AgMn4O8 in I4/m, (3 1 0) face, O-terminated, with 2 O beneath by DFT (r2SCAN) → directionally averaged tensile surface stress 2.6 N/m
CaSb2F8 in C2/m, (1 1 0) face, F-terminated, with F and Sb beneath by r²SCAN+rVV10 → directionally averaged tensile surface stress 0.1 N/m